DFT results

Bi2SbTe (#166), (10-10) face, film thickness 8.0 Å | r2SCAN | workfunction 4.38 eV
In2HfSiO7 (#8), Pb-on-In substitution, 1/6 substitution | HSE06 | calculated largest energy gap near the Fermi level 1.981 eV | calculated energy of the lowest unoccupied state relative to the highest occupied state 1.137 eV | total spin moment ms of the cell 1 μ_B | maximum site-projected spin moment 0.256 μ_B